NiCoPd₂Ge₂ (P4̄m2) / HSE06 hybrid DFT / calculated band gap Eg: 0.00 eV
CuLuBaTe₃ (Cmcm) / HSE06 hybrid DFT / strong optical absorption onset E_onset at 10 μm⁻¹: 3.000 eV / optical reflectance for 589 nm light: 26.74 % / RI at 589 nm: 3.139 / extinction coefficient κ (λ = 589 nm): 0.094 / RI at 193 nm: 1.935 / extinction coefficient κ (λ = 193 nm): 2.152